Computed values

We ran transition-state theory on optB88-vdW//r²SCAN+rVV10 (no better than guessing on published processes) on the initial uptake of dichlorobis(cyclopentadienyl)hafnium with no inhibitor on WO3 (amorphous, OH: 4.1 nm⁻², W native oxide model) vs SiO2 (amorphous, OH: 4.1 nm⁻²) (under 10 Pa of precursor) (remark: r2SCAN+rVV10 missed its lab check on sticking probabilities; first steps on ideal surfaces, not a film's selectivity; one patch of a glass that a learned potential made; the reference surface relaxed to a lower form; the slab has a lower form; this approach missed its lab check on selectivity; uptake on SiO2 may be too low; uptake on oxidised W may be too low) and found that its orders of magnitude in uptake-rate ratio, oxidized W over SiO2, at 250 °C is 1.3.